First-principles data

Q: What does LAK on r²SCAN geometries give for an H on metal at an O vacancy holding two H (charge +2) in amorphous ternary oxide containing indium and zinc in a mole ratio of 1 to 2 (remark: such values missed their lab check, which had only other elements; a learned potential made the glass)?
A: The ²H nuclear quadrupole coupling constant C_Q (mean absolute value, 7 sites) is 0.047 MHz, the minimum magnitude of the ²H quadrupolar coupling constant C_Q over 7 sites is 0.032 MHz, the maximum magnitude of the ²H quadrupolar coupling constant C_Q over 7 sites is 0.060 MHz and the ²H NQCC (C_Q) magnitude scatter (1σ, N = 7 sites) is 0.009 MHz.

Q: What does rev-vdW-DF2 on r²SCAN+rVV10 geometries give for one Br atom on free-standing graphene with a single C vacancy whose 3 rim atoms are replaced by N (remark: barely checked against measurements)?
A: The energy released on binding the free atom at its most stable site is 1.16 eV, the energy relative to ½ Br$_2$, at its deepest site is 0.08 eV and the deepest-site energy referenced to an adatom on the defect-free sheet is -0.30 eV.

Q: What does HSE06 on r²SCAN geometries give for a Ga atom (bonded to 5 O; 2.50 Å from the defect) at interstitial H (charge +1; as a hydroxyl; nearest metals Ga at 2.5 Å, Ga at 2.6 Å, In at 2.7 Å, Ga at 3.2 Å and Ga at 3.4 Å) in amorphous ternary oxide containing indium and gallium in a mole ratio of 1 to 5 (remark: such values missed their lab check; a learned potential made the glass; includes a lasting rearrangement of the glass)?
A: The ⁷¹Ga NMR quadrupolar coupling parameter C_Q is 13.4 MHz.

Task: estimate the RPBE//rev-vdW-DF2 result for the reaction CuI* + H* → Cu* + HI* on Al-terminated θ-CuAl2(001) precovered with 19.2 H per nm² (supercell area of 1.46 nm²) (remark: the layer rearranges into a higher form than its reference, and a lower one may exist; the path's real top is probably higher; only an estimate, as no saddle converged; the clean surface's value is doubtful).
Answer: ΔE$_a$,app (covered − clean), with gas-phase reference states 0.28 eV

Q: What does ωB97M-V/C-PCM//B3LYP-D4 give for the Ge-O bond-breaking step in wet etching of SiGe (modeled by the Ge(SiH$_3$)$_3$-OH cluster) by liquid water (neat H₂O, direct path not via an adduct, 3 added explicit H₂O) (remark: this method missed its lab check)?
A: The overall free-energy barrier ΔG‡ (25 °C, largest climb from the reactants or any earlier minimum) is 109.0 kJ/mol and the log10(k$_{Eyring}$/s⁻¹) per bond at 25 °C in pure water is -6.3.

Task: estimate the transition-state theory on HSE06-D3(BJ)//r²SCAN+rVV10 result for the reaction O-H* + O-AlMe2* → (O)2AlMe* + CH4 (later ligand exchange; following O-H* + AlMe3 → O-AlMe2* + CH4; the grafted Al is bonded to one O and one OH of the surface) on hydroxylated monoclinic HfO2(-111), with 2.3 terminal OH and 2.3 bridging OH per nm² (1.31 nm² cell) (remark: r2SCAN+rVV10 missed its lab check on barriers).
Answer: log₁₀(k/s⁻¹) for barrier crossing at 100 °C -3.6, log₁₀(k/s⁻¹) for barrier crossing at 200 °C 0.0, log₁₀(k/s⁻¹) for barrier crossing at 300 °C 2.4 and log₁₀(k/s⁻¹) for barrier crossing at 400 °C 4.0

Q: What does RPBE//rev-vdW-DF2 give for the decomposition of WOCl$_4$* to WOCl$_3$* + Cl* over silicon-terminated tetragonal WSi$_2$(112) with preadsorbed iodine (5.6 atoms/nm²) (supercell area of 1.24 nm²) (remark: the surface itself rearranges; the layer rearranges into a higher form than its reference, and a lower one may exist; the layer has a lower arrangement that the search missed; the barrier may be too high, as the path starts above the reactants' lowest state; the saddle has no imaginary mode on a rigid slab; may include a further rebuilding of the surface; the reactant is unbound in this method, so this means little)?
A: The energy barrier for the surface reaction from the adsorbed initial state is 0.96 eV.

Task: estimate the ωB97M-V/C-PCM//B3LYP-D4 result for the aqueous cleavage of the Ti-O bond of Ti(OSiH3)2(OH)-OSiH3 (a cluster model of a silicate of Ti) by water (3 further explicit waters, in pure water, hydrolysis) (remark: this method missed its lab check; includes the metal's uptake of water; the metal may hold too few waters; forms with a further bridge, which can be much lower, were left out).
Answer: Gibbs free energy of association of the separated reactants into the reactant complex at 25 °C 20.6 kJ/mol, activation free energy ΔG‡ for breaking the Ti-O bond at 25 °C (referenced to infinitely separated reactants) 48.8 kJ/mol and Gibbs energy ΔG of the post-reactive complex relative to the reactants at infinite separation (25 °C) 35.7 kJ/mol

Task: estimate the hybrid DFT (HSE06) result for C on O's site next to Zr on Si's site in α-quartz SiO2 (P3221) (charge +1, spin 1/2, about C1 symmetry, nucleus: Si with 4 O at 1.59 to 1.65 Å, 2.73 Å from the atom with the most spin) (remark: a lower, rearranged state exists).
Answer: net spin within the atom's Voronoi cell 0.007 electrons, p-projected spin magnetization within the atom's PAW sphere 0.002 electrons and atomic d spin population ρ$_d$ (PAW sphere) 0.003 electrons

Q: What does HSE06-D3(BJ)//r²SCAN+rVV10 give for the reaction Mn* + 2 Cl* + CH3COOH(g) → Mn vacancy + MnCl(CH3COO)(g) + HCl(g) at a top Mn atom (originally bonded to 5 Cl) on (10$\bar{1}$4) MnCl$_2$ (1.58 nm² supercell) (remark: r2SCAN+rVV10 missed its lab check on which materials etch)?
A: The energy of the overall reaction per atom removed is 3.21 eV.

Task: estimate the BEEF-vdW on rescaled rev-vdW-DF2 geometries result for Rh in place of one Si atom 2.7 Å below the Si-terminated IrSi(011) surface (axes b < a < c) (remark: the same calculation in rev-vdW-DF2 missed its lab check on pure metals; a whole plane shifted sideways, so it may depend on the slab's size).
Answer: substitution energy E$_{sub}$ (Rh on the Si site, elemental solid reference states) 3.24 eV

Q: What does DFT (r2SCAN) give for $\mathrm{Zr_{Sc}}$–$\mathrm{Al_{Sc}}$ in cubic scandia (Ia$\bar{3}$, no. 206) (charge state +1, on the Sc site with 6 O neighbors at 2.12 Å and the Sc site with 6 O neighbors at 2.08–2.16 Å)?
A: The atoms-in-molecules (AIM) charge of one oxygen atom 3.0 Å from the defect's center is -1.46 e, the atoms-in-molecules (AIM) charge of one scandium atom 3.7 Å from the defect's center is 2.07 e, the net Bader charge of one oxygen atom located 3.7 Å from the center of the defect, for the lower-valued of 2 kinds of site there is -1.46 e, the Bader charge on a single O atom at 3.7 Å from the defect centre, the higher of 2 distinct values there is -1.38 e, the atoms-in-molecules (AIM) charge of one scandium atom 3.8 Å from the defect's center is 2.08 e and the atoms-in-molecules (AIM) charge of one oxygen atom 3.8 Å from the defect's center is -1.38 e.

Task: estimate the PBEsol on HSE06 geometries result for a $\mathrm{W_{i}}$ center in gallium arsenide (charge +1, spin 1/2, about C3v symmetry, nucleus: W with 4 Ga at 2.57 to 2.74 Å and 6 As at 2.78 to 2.89 Å, part of the defect and with the most spin) (remark: transition-metal guests' couplings missed their lab check; the orbital term is left out, and may be large; the isotropic part lacks core polarization).
Answer: dipolar hyperfine constant T(¹⁸³W) (A∥ = A$_{iso}$ + 2T) 16.9 MHz

Q: What does r²SCAN+rVV10//rev-vdW-DF2 give for the conversion of adsorbed Al(CH$_3$)$_3$ and adsorbed NiCl$_2$ into adsorbed Al(CH$_3$)$_3$Cl and adsorbed NiCl on Al-terminated NiAl(100) (remark: the same calculation in rev-vdW-DF2 missed its lab check; only an estimate, as no saddle converged; further bonds break past the saddle)?
A: The reaction barrier referenced to the separately adsorbed reactants is 0.30 eV.

Task: estimate the r²SCAN+rVV10 result for the ligand transfer F* + Al(CH3)3 → CH3* + AlF(CH3)2, which hands CH3 to a top Hf atom (originally bonded to 6 F) on glassy HfOF$_2$ (1.39 nm² supercell) (remark: not checked against measurements; one site of one small amorphous model).
Answer: reactant adsorption energy before reaction (negative means binding) -1.47 eV, ΔE$_{rxn}$ (separated reactants → separated products) 0.23 eV, energy of the adsorbed product state with respect to the separated reactants -1.81 eV and energy of the desorbed gaseous product relative to its adsorbed state 2.04 eV

Q: What does DFT (r2SCAN) give for S at the coincidence interface of Ru(0001) with O-terminated α-quartz SiO2(0001) (one solute atom per 0.82 nm², matched at 13:4 surface cells, rotated by 13.9°, SiO2 strained by -0.9% and -0.9%) (remark: this method missed its lab check; an idealized interface, with no sites tried inside the SiO2; the fracture surfaces are metastable; the bare oxygen-rich face may have a lower form)?
A: The Rice-Wang change in work of separation per solute atom, solute on the Ru fracture surface (negative if embrittling) is -2.16 eV and the solute-induced change in work of separation, with the solute on the Ru side after fracture is -0.42 J/m².